Simulation summary

With DFT (r2SCAN), we obtain for Y7Au3 (P63mc) a DOS at the Fermi level (SOC included) of 0.89 per eV per atom. Calculations on orthorhombic Sc$_5$Si$_4$ (Pnma) with DFT (r2SCAN) yield a compression modulus of 94 GPa. With DFT (r2SCAN), we obtain for tetragonal La$_5$Si$_2$B$_8$ (P4/mbm) a CIELAB lightness L* of 73, an a* of -6, a CIE b* of 6 and a C*$_{ab}$ of 9. With DFT (r2SCAN), we obtain for monoclinic Bi$_3$Pd$_3$Ca (C2/m) an unscreened plasma frequency of 2.94 eV, an RMS Fermi velocity of 4.67 ×10⁵ m/s, a ρ$_0$ × λ of 28.8 ×10⁻¹⁶ Ω m², a lowest Drude plasma frequency of 2.60 eV, a highest plasma frequency ω$_p$ in any direction of 3.22 eV and a resistivity–mean free path product along the best axis of 24.9 ×10⁻¹⁶ Ω m². Calculations on monoclinic C$_7$H$_{12}$O$_4$ (C2) with r2SCAN+rVV10 yield a formation energy from the elements of -0.5 eV atom⁻¹. Calculations on Ta6GaSb (Pm-3) with DFT (r2SCAN) yield a shortest Ta–Ta distance of 2.60 angstrom, a first-neighbor distance r(Ta–Ga) of 2.92 angstrom and a first-neighbor distance r(Ta–Sb) of 2.92 angstrom. With r2SCAN+U, we obtain for orthorhombic Fe$_{10}$OF$_{19}$ (Amm2) an average Bader volume of Fe of 9.6 Å3, an average Bader volume of O of 14.0 Å3 and an average Bader volume of F of 13.4 Å3. Calculations on InTe5 (Cm) with r2SCAN+rVV10 yield a width of the energy range where the principal components of Re ε differ in sign of 0.00 eV and a mean imaginary part of the interband dielectric function from 800 to 2500 nm of 54. Calculations on cubic RuNiY$_2$ (Fm$\bar{3}$m) with DFT (r2SCAN) yield a g(E$_F$) of 0.35 per eV per atom. Calculations on orthorhombic Ba$_7$SeS$_5$ (Cmcm) with hybrid DFT (HSE06) yield a computed band-gap energy of 0.0 eV. Calculations on hexagonal Hf$_3$Se$_4$ (P6$_3$/m) with DFT (r2SCAN) yield an imaginary part of the interband dielectric function at 3 eV of 5.5 and an imaginary part of the interband dielectric function at 5 eV of 6.5. With DFT (r2SCAN), we obtain for Ca2MgPd3Ge4 (P-4m2) (remark: metallic, and in good metals electrons carry most of the heat) a B/G of 3.40, a compressional wave velocity of 4.42 km/s, a shear sound velocity of 2.03 km/s, an average sound velocity of 2.29 km/s, a Debye characteristic temperature of 254 K and a glass limit of κ$_{lat}$ of 0.65 W m-1 K-1. With DFT (r2SCAN), we obtain for CaCu2Si (R3m) a Cu 3d electron count per atom (filled states) of 9.8, a DOS-weighted average of E − E$_F$ over occupied Cu 3d states of -3.62 eV, a Si 3p electron count per atom (filled states) of 3.9 and a DOS-weighted average of E − E$_F$ over occupied Si 3p states of -3.29 eV. With DFT (r2SCAN), we obtain for tetragonal BiIn$_2$Pd$_9$ (P4/mmm) a mean imaginary part of the interband dielectric function from 800 to 2500 nm of 41. Calculations on cubic InCu$_6$Sc$_{12}$ (Im$\bar{3}$) with DFT (r2SCAN) yield a Sc 3d projected DOS at the Fermi level (states/eV per Sc atom) of 0.51, a Cu 3d projected DOS at the Fermi level (states/eV per Cu atom) of 0.069, an In 5s projected DOS at the Fermi level (states/eV per In atom) of 0.012 and an In 5p projected DOS at the Fermi level (states/eV per In atom) of 0.16. With r2SCAN+rVV10, we obtain for monoclinic C$_{10}$H$_9$NO (P2$_1$) an average partial charge on carbon by Bader partitioning of 0.18 e, an average partial charge on hydrogen by Bader partitioning of 0.08 e, an average partial charge on oxygen by Bader partitioning of -1.19 e and an average partial charge on nitrogen by Bader partitioning of -1.33 e.